{"compound": "reactant-side complex (gas-phase protolysis, InCl₃ + CH₃SH → In(CH₃S)Cl₂ + HCl)", "system": "singlet", "method": "ωB97M-V//ωB97X-D3(BJ)", "remark": "not checked against measurements", "enthalpy at 298 K with respect to the infinitely separated reactants [kJ/mol]": -87.5}
{"compound": "an intermediate of the gas-phase ligand exchange Rh(acac)(cod) + SiCl4 → Rh(cod)Cl + SiCl3OC(CH3)(CHC(CH3)(O))", "system": "singlet, with both the old and the new bonds; acac: acetylacetonate, cod: 1,5-cyclooctadiene", "method": "r2SCAN-D4//ωB97X-D3(BJ)", "remark": "not checked against measurements", "enthalpy at 298 K with respect to the infinitely separated reactants [kJ/mol]": 31.7}
{"compound": "reactant-side complex (gas-phase protolysis, HfI₄ + HCOOH → Hf(HCOO)I₃ + HI)", "system": "singlet", "method": "ωB97M-V//ωB97X-D3(BJ)", "remark": "not checked against measurements", "enthalpy at 298 K with respect to the infinitely separated reactants [kJ/mol]": -69.3}
{"compound": "product-side complex on the gas-phase ligand-exchange pathway from GaF₃ + SiH₂I₂ to GaF₂I + SiH₂FI", "system": "singlet", "method": "PBE0-D3(BJ)//ωB97X-D3(BJ)", "remark": "not checked against measurements", "enthalpy at 298 K with respect to the infinitely separated reactants [kJ/mol]": -153.6}
{"compound": "the reactant complex of the gas-phase insertion TaI5 + SiHCl → Ta(SiHClI)I4", "system": "singlet", "method": "PW6B95-D3(BJ)//ωB97X-D3(BJ)", "remark": "not checked against measurements", "enthalpy at 298 K with respect to the infinitely separated reactants [kJ/mol]": -132.7}
{"compound": "product-side complex on the gas-phase ligand-exchange pathway from Mo(CH₃)₂Cl₂ + Al(CH₃)₃ to Mo(CH₃)₃Cl + Al(CH₃)₂Cl", "system": "triplet", "method": "ωB97M-V//ωB97X-D3(BJ)", "remark": "not checked against measurements", "enthalpy at 298 K with respect to the infinitely separated reactants [kJ/mol]": -106.6}
{"compound": "ligand-exchange intermediate for SnCl₂(g) + SiF₄(g) → SnClF(g) + SiClF₃(g)", "system": "singlet, with both the old and the new bonds", "method": "r2SCAN-D4//ωB97X-D3(BJ)", "remark": "not checked against measurements", "enthalpy at 298 K with respect to the infinitely separated reactants [kJ/mol]": 46.0}
{"compound": "product complex of the gas-phase ligand exchange Pt(CH3)3Cp + Al(CH3)3 → Pt(CH3)4 + Al(CH3)2Cp", "system": "singlet", "method": "PW6B95-D3(BJ)//ωB97X-D3(BJ)", "remark": "not checked against measurements", "enthalpy at 298 K with respect to the infinitely separated reactants [kJ/mol]": -26.8}
{"compound": "reactant complex of the gas-phase reaction Hf(CH3O)(MeCp)2(CH3) + HOSiH2OSiH2OH → Hf(OSiH2OSiH2OH)(MeCp)2(CH3) + CH3OH", "system": "singlet; path: proton relay through the neighboring OH; second reactant: a molecular model of a pair of neighbouring silanols; surface modeled: silica", "method": "ωB97M-V//ωB97X-D3(BJ)", "remark": "not checked against measurements", "enthalpy at 298 K with respect to the infinitely separated reactants [kJ/mol]": -58.6}
{"compound": "the reactant complex of the gas-phase protolysis PtF6 + CH3CH2OH → Pt(CH3CH2O)F5 + HF", "system": "triplet", "method": "ωB97M-V//ωB97X-D3(BJ)", "remark": "not checked against measurements; strong spin-orbit coupling is left out", "enthalpy at 298 K with respect to the infinitely separated reactants [kJ/mol]": -177.4}
{"compound": "product complex for the gas-phase protonolysis reaction Si(OCH₃)₃(OH) + H₂O → Si(OCH₃)₂(OH)₂ + CH₃OH", "system": "singlet", "method": "ωB97M-V//ωB97X-D3(BJ)", "remark": "not checked against measurements", "enthalpy at 298 K with respect to the infinitely separated reactants [kJ/mol]": -30.7}
{"compound": "ligand-exchange intermediate for Hf(CH₃)₂Cl₂(g) + Al(CH₃)₃(g) → Hf(CH₃)₃Cl(g) + Al(CH₃)₂Cl(g)", "system": "singlet, with both the old and the new bonds, off the path", "method": "ωB97M-V//ωB97X-D3(BJ)", "remark": "not checked against measurements", "enthalpy at 298 K with respect to the infinitely separated reactants [kJ/mol]": -55.9}